{"compound": "AlGaB₂N₄", "space_group": "P3m1, no. 156", "system": "O substitutional on N (O_{N}) (next to 1 B), sublattice concentration 1/16", "method": "r2SCAN", "remark": "doubtful: it includes the strain energy of another functional's geometry", "substitution energy [eV]": -0.70}
{"compound": "In₄TeSe₂S", "space_group": "P3m1, no. 156", "system": "Br substitutional on Se (Br_{Se}) (site 2 of 2), sublattice concentration 1/8", "method": "PET-OMat-S+D3(BJ) (machine-learned potential)", "substitution energy [eV]": 0.01}
{"compound": "pyrite-type zinc diselenide", "space_group": "Pa-3, no. 205", "system": "I substitutional on Se (I_{Se}), sublattice concentration 1/16", "method": "PBEsol", "substitution energy [eV]": 0.81}
{"compound": "SnCu₂Mg", "space_group": "P6₃/mmc, no. 194", "system": "Bi substitutional on Sn (Bi_{Sn}), sublattice concentration 1/6", "method": "PBE", "substitution energy [eV]": 0.66}
{"compound": "FeCl3", "system": "Zr substituting for Fe in a sheet, 1 in 8", "method": "PBE", "remark": "doubtful", "substitution energy [eV]": -5.76}
{"compound": "ruthenium diboride", "space_group": "Pmmn, no. 59", "system": "P substitutional on B (P_{B}), sublattice concentration 1/16", "method": "PBEsol", "substitution energy [eV]": 1.45}
{"compound": "molybdenite (molybdenum disulfide)", "space_group": "P6₃/mmc, no. 194", "system": "Fe substitutional on Mo (Fe_{Mo}), sublattice concentration 1/8", "method": "PBE+D3(BJ)", "substitution energy [eV]": 2.84}
{"compound": "SnSi₂", "space_group": "I-4m2, no. 119", "system": "Bi substitutional on Sn (Bi_{Sn}), sublattice concentration 1/10", "method": "RPBE", "remark": "doubtful: it includes the strain energy of another functional's geometry", "substitution energy [eV]": 1.14}
{"compound": "NbTa₂K₃O₉", "space_group": "P4/mmm, no. 123", "system": "F substitutional on O (F_{O}) (site 2 of 4), sublattice concentration 1/36", "method": "PBEsol", "substitution energy [eV]": -0.71}
{"compound": "Al₁₂Nb₃Ta", "space_group": "Pmmm, no. 47", "system": "Zr substitutional on Nb (Zr_{Nb}) (site 2 of 2), sublattice concentration 1/6", "method": "PBE", "substitution energy [eV]": -0.05}
{"compound": "Li6SbBi", "space_group": "R-3m", "system": "Mg substituting for Li (next to 1 Bi, 10 Li and 3 Sb), under -0.5% of biaxial strain in the (0001) plane ({111} on the underlying cubic axes), 1 in 24", "method": "SevenNet-0 (machine-learned potential)", "substitution energy [eV]": 0.60}
{"compound": "Al₃Ga₂As₅", "space_group": "Cm, no. 8", "system": "Zn substitutional on Ga (Zn_{Ga}) (site 2 of 2), sublattice concentration 1/6", "method": "PBEsol", "remark": "doubtful", "substitution energy [eV]": 0.79}
{"compound": "AlSc₅N₆", "space_group": "P2/m, no. 10", "system": "O substitutional on N (O_{N}) (site 2 of 4), sublattice concentration 1/12", "method": "r2SCAN", "substitution energy [eV]": -2.84}
{"compound": "GaInCdSe₄", "space_group": "I-4, no. 82", "system": "Sn substitutional on Ga (Sn_{Ga}), sublattice concentration 1/5", "method": "PET-OMat-S (machine-learned potential)", "substitution energy [eV]": 0.90}
{"compound": "HfTiCN", "space_group": "R3m, no. 160", "system": "Mo substitutional on Hf (Mo_{Hf}), sublattice concentration 1/7", "method": "PBE", "substitution energy [eV]": 2.13}
{"compound": "Mo₂WNbSe₈", "space_group": "Pmm2, no. 25", "system": "Sb substitutional on Se (Sb_{Se}) (site 1 of 4), sublattice concentration 1/16", "method": "optB86b-vdW", "remark": "doubtful: it includes the strain energy of another functional's geometry", "substitution energy [eV]": 1.85}